Simulation summary

Q: What does vdW-DF2 give for RhCo₆Al in P-6m2, hexagonal?
A: The density of states N(E) averaged over approximately EF ± 0.2 eV is 1.312 states/eV per atom, the spin polarisation of the electronic states near the Fermi level is -56.41 % and the maximum spin magnetic moment on a single atom is 1.486 μ_B.

Task: estimate the r²SCAN result for Cd₃Zn₃Se₅Te in P3m1, trigonal (+1.6% biaxial strain in (0001), no Poisson relaxation) (remark: doubtful: two programs disagree under PBEsol).
Answer: harmonic mean of the directional hole effective masses 0.315 m0

Task: estimate the MACE-MPA-0 (machine-learned potential) result for Nb2Fe2In in P4/mbm.
Answer: elastic stiffness c44 75.98 GPa, polycrystalline Poisson's ratio ν (Hill average) 0.315, longitudinal sound speed in the polycrystalline material 5.009 km s⁻¹, transverse acoustic velocity vT in polycrystalline form 2.603 km s⁻¹ and θD from the mean sound velocity 347.9 K

Q: What does mBJ give for WAlO₄ in C2/m, monoclinic?
A: The threshold energy for strong absorption (10 per micrometer) is 3.603 eV, the optical reflectivity at a wavelength of 589 nm is 17.48 %, the n at 589 nm is 2.436, the extinction coefficient at 589 nm is 0.046, the n at 193 nm is 1.635 and the extinction coefficient at 193 nm is 0.714.

Task: estimate the r²SCAN result for Rb₂SnPbAsBi in Cm, monoclinic.
Answer: atomic volume 38 Å3/atom

Task: estimate the optB88-vdW result for MgFeRh₄Al₂ in P4/mmm, tetragonal.
Answer: magnetic moment 0.5 μ_B/atom

Q: What does PBEsol give for CuInO2 in C2?
A: The average distance from the In site to its 4 nearest neighbors is 2.095 Å.

Task: estimate the GFN1-xTB (tight binding) result for wurtzite BP in P63mc (+2.25% shear strain between [1-100] and [11-20]).
Answer: me* 0.56 m0
Experimentally, unstrained BP (zincblende, F-43m) has an electron mass of 0.67 m_e (300 K).

Q: What does HSE06 give for Pb₃CdSeTe₃ in Cm, monoclinic?
A: The a-axis length is 14.77 Å, the b-axis lattice constant is 4.429 Å, the cell parameter along the c axis is 7.922 Å, the calculated density is 7.738 g/cm³, the mean NN distance is 2.993 Å and the β (conventional cell) is 98.09 deg.

Task: estimate the LAK result for NaAgCdSeS in P3m1, trigonal.
Answer: theoretical smallest direct gap 0.450 eV

Q: What does PBEsol give for TiPtGe₂ in Pmc2₁, orthorhombic (-1.5% [010] uniaxial strain)?
A: The a-axis length is 3.391 Å, the b-axis lattice constant is 6.337 Å, the cell parameter along the c axis is 6.067 Å, the calculated density is 9.889 g/cm³, the mean NN distance is 2.547 Å and the minimum first-shell distance around Ge is 2.512 Å.

Q: What does GW (G0W0@r2SCAN) give for Cs₂InBiI₆ in Fm-3m, cubic?
A: The theoretical bandgap is 1.0 eV.

Q: What does HSE06 give for ferroelectric LiTaO3 in R3c (+2.25% shear strain between [0001] and [11-20])?
A: The mean NN distance is 1.932 Å, the minimum first-shell distance around O is 1.901 Å and the first-shell O bond distance (max.) is 2.300 Å.

Q: What does PBEsol give for delta-Pd₂Al₃ in P-3m1, trigonal (-1% [1-100] uniaxial strain)?
A: The theoretical bandgap is 0.0 eV.

Task: estimate the r2SCAN+D3(BJ) result for AuSe2Br6 in P-1 (at 2 GPa).
Answer: atomic volume 28 Å3/atom

Task: estimate the PET-MAD-S 1.6 (machine-learned potential) result for InAl₄BAs₆ in P3m1, trigonal.
Answer: lowest zone-centre optic mode frequency (negative when imaginary) 37.52 cm-1